DFT results

[LAK on r2SCAN geometries] amorphous InGaZnO₄, O atom (bonded to 1 In and 3 Zn; 3.75 Å from the defect) at an O vacancy holding two H (charge +2; as one H on metal and a hydroxyl; the missing O was bonded to 1 Ga and 3 Zn; nearest metals Zn at 1.8 Å, Zn at 1.9 Å, Zn at 2.7 Å, Ga at 3.1 Å and In at 3.4 Å) (remark: such values missed their lab check; a learned potential made the glass): electric quadrupole coupling constant C_Q of the O-17 nucleus = 2.59 MHz